First-principles data

When EuSO4 (P21/m) is calculated with a learned potential, which relaxed it where DFT didn't, the MLIP-relaxed volume is 12.68 Å³/atom, the MLIP formation energy of the MLIP-relaxed structure is -2.488 eV atom⁻¹ and the distance to the convex hull for the structure optimised solely with a machine-learnt potential is 39 meV per atom. When hexagonal Sc2Ti6Ni9Si2 (P-6m2) is calculated with the learned potential PET-OMATPES, at its own relaxed structure and not DFT's, the MLIP-relaxed volume is 13.23 Å³/atom, the MLIP formation energy of the MLIP-relaxed structure is -0.518 eV atom⁻¹ and the distance to the convex hull for the structure optimised solely with a machine-learnt potential is 56 meV per atom.